DFT results

| Crystal | System | Method | Remark | Result |
|---|---|---|---|---|
| SiH2Cl2(ads) on NbSi2(10-12) with Si termination | - | optB88-vdW//rev-vdW-DF2 | the same calculation in rev-vdW-DF2 missed its lab check; some starts fell apart, so it may be short-lived | adsorption energy (negative if bound) -0.79 eV; formation energy (against HCl(g), SiH4(g) and H2(g)) -2.43 eV |
| reaction TiN* → Ti* + N* on N/Ti-terminated TiN(100) | - | optB88-vdW//rev-vdW-DF2 | this method puts whole depositions too far uphill | reaction energy (each species adsorbed separately) 3.01 eV |
| the aqueous equilibrium [Pb(C3H4N2)(H2O)3]²⁺ ⇌ [Pb(C3H4N2)(OH)(H2O)2]⁺ + H⁺ | ligand, in any protonation state: imidazole | ωB97M-V/SMD//B3LYP-D4 with 12 explicit outer waters | this method missed its lab check; the method's mean absolute error on like measurements is 1.6 log units | pKa at 25 °C 8.0; standard Gibbs energy of reaction at 25 °C 45.9 kJ/mol |
| 4H-CSi | Cl at the C position, at the 2b position with 4 silicon neighbors averaging 1.88 Å away, atoms exchanged with the elements in their pure form | r2SCAN with HSE06 band edges | not converged with the cell's size; an unsure finite-size correction; not checked against measurements | formation energy with Fermi level in mid gap 4.75 eV; most stable charge with Fermi level in mid gap 3 e |
| polar orthorhombic (Pca21) ZrO2 with Al on 6.25% of the cation sites, Ga on 6.25% of the cation sites and compensating vacancies on 3.12% of the O sites | stress-free, one quasi-random Zr28Al2Ga2O62 cell, single domain, axis 1 the long one and 3 along the polarization as counted from fluorite | r2SCAN+rVV10 | not checked against measurements; the polar phase is strongly distorted | elastic constant C11 296 GPa; elastic constant C22 366 GPa; elastic constant C33 365 GPa; elastic constant C23 128 GPa; elastic constant C13 93 GPa; elastic constant C12 119 GPa |
| interstitial O in amorphous In-Ga oxide (In:Ga = 3:1) | at a site where it rests at charge 0 as a peroxide ion, with O bonded to In at 2.13 Å, In at 2.32 Å, In at 2.38 Å, and O bonded to In at 2.14 Å, In at 2.15 Å, Fermi level at the conduction band minimum, against ½O2 | DD-PBE0 | a learned potential made the glass; not checked against measurements, and a related check on crystals missed; a single hole may be bound too weakly; one site in one model; includes a lasting rearrangement of the glass | formation energy (charge -1) 0.24 eV |
| monoclinic O2Zr | defect pair of F at the O position and an O vacancy, charge 0, spin 1/2, on the O site with 4 Zr at a mean 2.21 Å and the O site with 3 Zr at a mean 2.09 Å, about C1 symmetry, nucleus: Zr with 6 O at 2.06 to 2.26 Å, 3.34 Å from the atom with the most spin | r2SCAN on HSE06 geometries | - | net spin on the atom (in its Voronoi cell) 0.082 electrons |
| rutile TiO2 with 2 Dy for Ti and 1 O vacancy in 12 formula units | lowest arrangement found, stress-free, space group P1, the ideal rutile cell's axes a ≤ b | PBEsol | not checked against measurements; the rutile cell is partly reconstructed; the rutile cell can't hold a distortion that may lower it; undoped rutile TiO2 comes out much too soft; includes local shifts around the defects | mean polar displacement of Ti along a 0.041 Å; mean polar displacement of Ti along b 0.050 Å; mean polar displacement of Ti along c 0.020 Å |